DFT results

crystal; space group; case; functional; result
ordered In0.5Ga0.5Cu; P4/mmm; -; LAK; mean density of states in a window of roughly ±0.4 eV centred on E_F 0.289 states/eV per atom
Au2YbSi2; I4/mmm; -; r²SCAN; volume 18.5 A^3/atom
monoclinic wolframite NbScO4; -; substitutional Ba on the Sc site (Ba_Sc), substituted fraction x = 1/4; HISS; "computed energy of the lowest unoccupied state relative to the highest occupied state 2.885 eV; total spin moment m_s of the cell 1 μ_B; maximum site-projected spin moment 0.507 μ_B"
In2Te; Cmcm; (100) slab, 8.7 Å slab; r²SCAN; "nearest-neighbor distance averaged over all atoms 2.995 Å; slab thickness d between the centres of the outermost atoms 6.785 Å; min. internuclear distance 2.951 Å"
CaGe2; -; (11-20) thin film, thickness ~10 Å, Mg replacing the outermost Ca atoms; PBEsol; "nearest-neighbor distance averaged over all atoms 2.615 Å; thickness excluding van der Waals radii 7.797 Å; distance from a substituted site to the nearest host atom in the film 2.747 Å"
Zn6AuPt2; C2/m; (010) slab, 5.7 Å slab; HSE12s; workfunction 4.41 eV
Al3AuY3Si2; P-62m; -; PBEsol; volume 19.3 A^3/atom
ordered Mg0.5Zn0.5S; Pnma; (100) slab, 9.4 Å slab; PET-OMat-S (machine-learned potential); surface energy σ 0.36 J/m²